Compound	Symmetry	Theory	Result
La2ScAlO6	P21/c	DFT-r2SCAN	mean on-site force constant Φii of La 183 N/m; mean on-site force constant Φii of Sc 307 N/m; mean on-site force constant Φii of Al 290 N/m; mean on-site force constant Φii of O 181 N/m
TiW₇	Im3̄m	DFT-r2SCAN	mean on-site force constant Φii of Ti 241 N/m; mean on-site force constant Φii of W 296 N/m
Li4TaN3	Ibca	DFT-r2SCAN	mean on-site force constant Φii of Li 78 N/m; mean on-site force constant Φii of Ta 645 N/m; mean on-site force constant Φii of N 249 N/m
alpha-europium(II) metaborate	-	DFT-r2SCAN	mean on-site force constant Φii of Eu 108 N/m; mean on-site force constant Φii of B 640 N/m; mean on-site force constant Φii of O 388 N/m